{"compound": "single Na atom adsorbed on bare Si(100) in the p(2×2) asymmetric-dimer reconstruction", "method": "transition-state theory on rev-vdW-DF2 with r²SCAN+rVV10's prefactor", "remark": "the same calculation in r2SCAN+rVV10 missed its lab check on barriers; the search for paths was incomplete; probably depends on the cell's size; only a scale, as the barrier is under 3 kT", "rate per path of hopping in the second easiest direction (400 °C) [s⁻¹]": 6.2e+10}
{"compound": "a single S adatom on bare wurtzite ZnO(10-10)", "method": "transition-state theory on rev-vdW-DF2 with r²SCAN+rVV10's prefactor", "remark": "the same calculation in r2SCAN+rVV10 missed its lab check on barriers; assumes that the spin changes freely along the path", "rate per path of hopping in the second easiest direction (25 °C) [s⁻¹]": 6.6e-10, "rate per path of hopping in the second easiest direction (100 °C) [s⁻¹]": 1.8e-05, "rate per path of hopping in the second easiest direction (250 °C) [s⁻¹]": 2.2, "rate per path of hopping in the second easiest direction (400 °C) [s⁻¹]": 1400}
{"compound": "Mn adatom on bare NiAl(110)", "method": "transition-state theory on rev-vdW-DF2 with r²SCAN+rVV10's prefactor", "remark": "the same calculation in r2SCAN+rVV10 missed its lab check on barriers", "rate per path of hopping in the second easiest direction (25 °C) [s⁻¹]": 3800, "rate per path of hopping in the second easiest direction (100 °C) [s⁻¹]": 230000, "rate per path of hopping in the second easiest direction (250 °C) [s⁻¹]": 2.4e+07, "rate per path of hopping in the second easiest direction (400 °C) [s⁻¹]": 3.2e+08}
{"compound": "Mn adatom on bare GaN(101̄0)", "method": "transition-state theory on r²SCAN+rVV10", "remark": "this method missed its lab check on barriers; the adatom is metastable, as it's lower once it enters or rearranges the surface; the prefactor is assumed, and may be tenfold off", "rate per path of hopping in the second easiest direction (25 °C) [s⁻¹]": 6.2e-13}